First-principles data

elementary step (CH3)3CN* + O* → CH3C(CH2)(CH3)N* + OH* on Mo(321) | r2SCAN+rVV10//rev-vdW-DF2 (remark: not checked against measurements) | reaction energy (each species adsorbed separately): 0.07 eV
reaction Al(Me-amd)* → Al* + Me-amd* on Ru(0001), Me-amd: N,N'-dimethylacetamidinate | r2SCAN+rVV10//rev-vdW-DF2 (remark: this method puts whole depositions too far uphill) | reaction energy (each species adsorbed separately): 0.23 eV